LiAgAl2S4 (space group I-4) was studied in r²SCAN, where its V/N equals 20.5 Å^3/atom. Within rVV10, trigonal Au$_{2}$Ga$_{2}$S$_{3}$Se (space group P3m1, no. 156) (at p = 3 GPa) is found to have an electronic density of states near the Fermi level (within about 0.2 eV) of 0.362 states/eV per atom. Within r²SCAN, Ga3AlN2Sb2 (space group Pmm2) is found to have a V/N of 18.5 Å^3/atom. Within MS0, orthorhombic platinum(IV) selenide (PtSe$_{2}$) (space group Pnnm, no. 58) is found to have an electronic density of states near the Fermi level (within about 0.2 eV) of 0.449 states/eV per atom. Within mTASK, tetragonal Cs$_{2}$CaMgSb$_{2}$ (space group P$\bar{4}$m2, no. 115) is found to have a m$_{e}$* of 0.36 m_e. Within GGA-PBEsol, trigonal Lu$_{2}$O$_{2}$Te (space group P$\bar{3}$m1, no. 164) (biaxially strained by +1% in the (10$\bar{1}$0) plane) (remark: without LO-TO splitting) is found to have a top zone-centre optical mode of 457 cm⁻¹. orthorhombic HgPb$_{3}$S$_{3}$Se (space group Pmmm, no. 47) was studied in GGA-PBEsol, where its electronic density of states near the Fermi level (within about 0.2 eV) equals 0.096 states/eV per atom, its G$_{VRH}$ equals 22.30 GPa, its polycrystalline Young's modulus (Hill) equals 59.60 GPa, its VRH Poisson's ratio equals 0.336, its longitudinal wave speed c$_{L}$ in a polycrystal equals 3.304 km/s and its S-wave velocity of the polycrystalline material equals 1.641 km/s. monoclinic ScGaAl$_{2}$N$_{4}$ (space group Pm, no. 6) was studied in GGA-PBEsol (remark: without LO-TO splitting), where its top zone-centre optical mode equals 752 cm⁻¹. solid hydrogen peroxide (HO) (space group P41212) (+1.6% biaxial strain in the (110) plane) was studied in DFT-LDA (remark: doubtful: the cell may not be fully relaxed; without LO-TO splitting), where its top zone-centre optical mode equals 2560 cm⁻¹. tetragonal CsLiO (space group P4/nmm, no. 129) was studied in HSE, where its m$_{e}$* equals 0.60 m_e. Within r²SCAN, half-Heusler TaIrGe (biaxially strained by +0.8% in the (110) plane) is found to have a ρ$_{calc}$ of 13.67 g/cm3, a mean nearest-neighbour distance of 2.593 Å, a shortest Ta nearest-neighbour distance of 2.593 Å, a distance from Ta to its farthest first-shell neighbor of 2.608 Å and a (110) out-of-plane strain of -0.714 %. Within HSE, rhombohedral LiScAlBiO$_{6}$ (space group R3, no. 146) is found to have a calculated minimum direct band gap of 2.799 eV. tetragonal HfTi$_{2}$InC (space group P4/mmm, no. 123) was studied in r2SCAN+SOC, where its V/N equals 16.2 Å^3/atom. Within SevenNet-0 (machine-learned potential), tetragonal MoVFeAl (space group P4mm, no. 99) (remark: without LO-TO splitting) is found to have a top zone-centre optical mode of 311 cm⁻¹. hexagonal rhenium diboride (ReB$_{2}$) (space group P6$_{3}$/mmc, no. 194) was studied in HISS, where its V/N equals 8.7 Å^3/atom. Within SCAN, orthorhombic WAlO$_{4}$ (space group Cmmm, no. 65) is found to have a calculated band gap of 0.00 eV. RbSrH₂F (space group P4/mmm, tetragonal) was studied in GGA-PBEsol, where its V/N equals 21.2 Å^3/atom. orthorhombic Mn$_{2}$PtB$_{2}$ (space group Cmmm, no. 65) was studied in mBEEF, where its electronic density of states near the Fermi level (within about 0.2 eV) equals 0.423 states/eV per atom, its spin polarization near the Fermi level equals -13.21 % and its largest local spin magnetic moment μ$_{spin}$ equals 3.413 Bohr magnetons. monoclinic Pt$_{5}$Cd (space group C2/m, no. 12) was studied in r2SCAN+SOC (remark: doubtful: it includes the strain energy of another functional's geometry), where its enthalpy of formation equals -0.13 eV/atom. Within MS0, trigonal CsRb$_{2}$At$_{3}$ (space group P$\bar{3}$m1, no. 164) is found to have a V/N of 57.8 Å^3/atom. Within r²SCAN, rhombohedral In$_{2}$Ga$_{3}$P$_{4}$Sb (space group R3m, no. 160) (biaxially strained by -1.6% in the (0001) plane) is found to have a lowest zone-centre optic mode frequency (negative when imaginary) of 39.15 cm⁻¹. orthorhombic SrAgSn (space group Imm2, no. 44) was studied in r²SCAN, where its enthalpy of formation equals -0.58 eV/atom. Within PET-OMat-S (machine-learned potential), trigonal Ga$_{2}$AlBAs$_{4}$ (space group P3m1, no. 156) is found to have an enthalpy of formation of -0.12 eV/atom. Ga3Al2N2P3 (space group R3m) was studied in r2SCAN+D4 (remark: doubtful: it includes the strain energy of another functional's geometry), where its enthalpy of formation equals -0.46 eV/atom.